{"compound": "Y2Hf2N3", "space_group": "R-3m", "method": "r2SCAN", "cohesive energy (E_coh) [eV per atom]": 6.72, "DOS(EF) [per eV per atom]": 0.322}